Calculated properties

triclinic Cu₈Li (No. 2) by r2SCAN+rVV10 -> ΔHf 0.00 eV per atom
tetragonal GeHfSe (No. 129) by Meep, on r2SCAN -> wire-grid PER at 365 nm 37.2 dB, optical transmission through the wire-grid polarizer (WGP) at 365 nm 62 %